DFT results

PBE+D3(BJ) run on TiMoS4 (P-6m2), at 4 GPa finished: density of states at the Fermi level = 0.296 states/eV per atom
PBE run on hexagonal Nb₃GeS₄O (P6̄m2, hexagonal) finished: density = 4.734 g/cm³, mean distance to the nearest neighbour = 2.347 Å, lattice constant a = 7.376 Å, lattice constant c = 3.690 Å, mean distance from the Nb site to its 5 nearest neighbours = 2.572 Å
rev-vdW-DF2 run on MoSeTe (P-6m2), +2.25% biaxial strain in the (0001) plane, other dimensions held (remark: doubtful: the gap is so narrow that the bands may be inverted) finished: electron effective mass = 0.66 electron masses
GFN1-xTB (tight binding) run on Ga3ScO6 (Cm), at 4 GPa finished: volume = 10 Å³ per atom
RPBE run on rhombohedral Ni₄GeSi₃ (R3, rhombohedral) finished: volume = 12 Å³ per atom
PBE run on hexagonal Ag₂CuPb (P6̄m2, hexagonal), under 4 GPa finished: volume = 19 Å³ per atom
r2SCAN run on rhombohedral ZrV₆N₇ (R3̄, rhombohedral) finished: formation energy = -1.2 eV per atom
LDA (VWN) run on Co2NiPt3 (P-3m1) finished: density of states within about 0.2 eV of the Fermi level = 1.678 states/eV per atom, spin polarisation near the Fermi level = -62.62 %, largest spin moment on one atom = 1.935 μB